First-principles data

tetragonal Sc<sub>2</sub>Sn<sub>3</sub>Bi [I4<sub>1</sub>/amd], neutral Sc<sub>i</sub>, 24-atom cell, chemical potentials of the pure elements by PBEsol -> defect formation enthalpy ΔH<sub>f</sub> 2.06 eV
monoclinic TiSi<sub>2</sub> [C2/c], Nb<sub>Ti</sub>, 1-in-10 replacement by PBEsol -> DOS near E<sub>F</sub> (about ±0.4 eV) 0.306 states/eV per atom
Mg5Rh6Bi [Cmmm] by HSE06 -> theoretical band gap 0.00 eV
enargite Cu<sub>3</sub>AsS<sub>4</sub>, Sb<sub>Cu</sub> (site 1 of 2), 1-in-12 replacement by rMS-RPBEl (remark: doubtful: it includes the strain energy of another functional's geometry) -> ΔE<sub>sub</sub> 1.43 eV
rhombohedral RbNbCl<sub>6</sub> [R-3m] by PBEsol -> a-axis length 9.613 Å, c 8.608 Å
trigonal HfVS<sub>4</sub> [P-3m1], Bi<sub>Hf</sub>, 1-in-6 replacement by HSE06+D3(BJ) -> DOS near E<sub>F</sub> (about ±0.4 eV) 0.110 states/eV per atom, spin polarization near the Fermi level 33.49 %, net spin magnetisation per cell 5.92 μ_B, largest atomic spin magnetic moment 1.189 μ_B
tetragonal KTlCl<sub>4</sub> [I4<sub>1</sub>/a] by HSE06 -> theoretical direct gap E<sub>g</sub>,dir 3.870 eV
Ta2MnFe7Cd2 [Pm] by PBEsol -> DOS near E<sub>F</sub> (about ±0.4 eV) 0.808 states/eV per atom, spin polarization near the Fermi level 1.26 %, largest atomic spin magnetic moment 1.762 μ_B, energy relative to the composition-weighted average of TaFe<sub>4</sub>Cd and TaMn<sub>4</sub>Cd in their F-43m forms 0.377 meV per atom
ScRhCuSi2 [I-4m2], neutral Si-on-Rh antisite, 25-atom cell, from the pure elements by vdW-DF-C09 (remark: doubtful: it includes the strain energy of another functional's geometry) -> defect formation enthalpy ΔH<sub>f</sub> 1.70 eV
half-Heusler TaCoSn [F-43m] by PBEsol+DMFT -> maximum PM-phase persistent d-shell moment 0.000 μ_B, instantaneous d-shell moment (maximum over sites) 1.379 μ_B
rhombohedral BaPdNiGa [R3m] by r²SCAN -> a-axis length 4.312 Å, c 16.68 Å
monoclinic Pb<sub>4</sub>Sn<sub>3</sub>S<sub>7</sub> [Cm], neutral Sn<sub>Pb</sub> (site 3 of 4), supercell size: 42 atoms by ωB97X (remark: doubtful) -> theoretical largest energy gap near the Fermi level 3.885 eV, theoretical HOMO-LUMO energy gap ΔE<sub>HL</sub> 3.885 eV
3R-CaGe2 [R-3m], (11-20) surface, 9.9 Å film by LDA (remark: doubtful: it includes the strain energy of another functional's geometry) -> surface energy 1.07 J m⁻²
tetragonal Tl<sub>2</sub>HgGeTe<sub>4</sub> [I-42m] by HSE06 -> theoretical direct gap E<sub>g</sub>,dir 0.944 eV
tetragonal Pd<sub>7</sub>SnGe<sub>2</sub> [I4/mmm] by PBEsol -> elastic stiffness coefficient c<sub>33</sub> 238.9 GPa, elastic stiffness coefficient c<sub>44</sub> 56.68 GPa, isotropic Poisson ratio (VRH) 0.353, isotropic aggregate V<sub>P</sub> 4.819 km s⁻¹, polycrystalline shear wave velocity 2.294 km s⁻¹, Debye temperature from elastic wave velocities 305.6 K
orthorhombic ordered WS<sub>0.5</sub>Se<sub>1.5</sub> [Imm2] by B1WC -> theoretical largest energy gap near the Fermi level 1.758 eV, theoretical HOMO-LUMO energy gap ΔE<sub>HL</sub> 1.758 eV
Zr3In, (0001) film, about 10 Å thick, with Pb for the outermost In by LDA -> vacuum work function 4.36 eV
orthorhombic Rh<sub>4</sub>LiSn<sub>7</sub> [Imma], two solute atoms far from each other by BLYP (remark: doubtful: it includes the strain energy of another functional's geometry) -> energy change ΔE on forming the pair from isolated defects 0.119 eV
ZrO<sub>2</sub>, (110)-cut slab, ~7 Å thick by r²SCAN -> ionization energy 5.95 eV
tetragonal CaPdRuGe<sub>2</sub> [I-4m2] by r²SCAN -> a-axis length 4.154 Å, c 10.52 Å
Be2SeTe [I-42d], (110) surface, 7.6 Å film by HSE03 (remark: doubtful: it includes the strain energy of another functional's geometry) -> surface energy 0.46 J m⁻²
rhombohedral Y<sub>8</sub>GaSe<sub>4</sub>S<sub>3</sub> [R-3m] by r²SCAN+SOC -> DOS near E<sub>F</sub> (about ±0.4 eV) 0.342 states/eV per atom
Hf4Ir3Cu [I4/mmm] by MACE-MPA-0 (machine-learned potential) -> elastic stiffness coefficient c<sub>44</sub> 62.08 GPa, isotropic Poisson ratio (VRH) 0.382
Y3PtAl3Si2 [P-62m], (10-10) surface, 17.8 Å film by MS-B86bl -> DOS near E<sub>F</sub> (about ±0.2 eV) 0.312 states/eV per atom